isolated CO molecule on unsupported graphene with a V10 pore (two fused hexagons removed) terminated by 8 H atoms, one per edge atom
functional: RPBE-D3(0) on r²SCAN+rVV10 geometries
remark: r2SCAN+rVV10 missed its lab check on the few such cases measured
physical adsorption energy (negative = energetically favorable): -0.160 eV